gas-phase reaction MoOCl4 + Si(NH2)(OSiH3)3 → MoO(NH2)Cl3 + SiCl(OSiH3)3, second reactant: a molecular model of an amino group on oxide; surface modeled: silicon oxynitride
functional: ωB97M-V//ωB97X-D3(BJ)
remark: not checked against measurements
Gibbs free energy of reaction at 100 °C and 1 bar: -22.8 kJ/mol
Gibbs free energy of reaction at 200 °C and 1 bar: -23.7 kJ/mol
Gibbs free energy of reaction at 300 °C and 1 bar: -24.4 kJ/mol
Gibbs free energy of reaction at 400 °C and 1 bar: -25.0 kJ/mol